InGaZnO<sub>4</sub> quenched into the amorphous state at 3 K ps⁻¹, O atom (bonded to 1 In and 2 Ga; 3.65 Å from the defect) at interstitial H (charge +1; as a hydroxyl; nearest metals In at 2.6 Å, Zn at 2.6 Å, In at 2.6 Å, Ga at 2.7 Å and Zn at 2.9 Å) / LAK on r2SCAN geometries (remark: such values missed their lab check; a learned potential made the glass; includes a lasting rearrangement of the glass) / electric quadrupole coupling constant C_Q of the O-17 nucleus: 4.51 MHz